{"formula": "Pt2Ni2GeSi3", "sg": "Pm", "xc": "optB88-vdW", "remark": "doubtful: it includes the strain energy of another functional's geometry", "formation energy [eV per atom]": -0.41}
{"formula": "Ru₂SiO", "sg": "#187", "xc": "LDA", "remark": "doubtful: it includes the strain energy of another functional's geometry", "formation energy [eV per atom]": -0.36}
{"formula": "GaIr₂Sb", "sg": "#187", "xc": "LDA", "remark": "doubtful: it includes the strain energy of another functional's geometry", "formation energy [eV per atom]": -0.18}
{"formula": "Al₄Se₃Te₃", "sg": "#10", "xc": "PBE+D3(BJ)", "formation energy [eV per atom]": -0.52}
{"formula": "TiSe2", "case": "sheet", "xc": "PBE", "formation energy [eV per atom]": -1.12}
{"formula": "MoZrK₂O₆", "sg": "#123", "xc": "PBEsol", "remark": "doubtful: it includes the strain energy of another functional's geometry", "formation energy [eV per atom]": -2.41}
{"formula": "Zr2S3Se", "sg": "P3m1", "xc": "rev-vdW-DF2", "formation energy [eV per atom]": -1.62}
{"formula": "Bi₂Pt₂YGd", "sg": "#160", "xc": "PBEsol", "formation energy [eV per atom]": -1.05}
{"formula": "ZrAl₂PbO₆", "sg": "#44", "xc": "PBEsol", "formation energy [eV per atom]": -2.71}
{"formula": "MoTiN₂", "sg": "#156", "xc": "SevenNet-l3i5 (machine-learned potential)", "formation energy [eV per atom]": -1.01}
{"formula": "Cr₂RbCsF₁₀", "sg": "#4", "xc": "PBE+U", "formation energy [eV per atom]": -2.90}
{"formula": "IrCoTi", "sg": "#74", "xc": "PBEsol", "formation energy [eV per atom]": -0.45}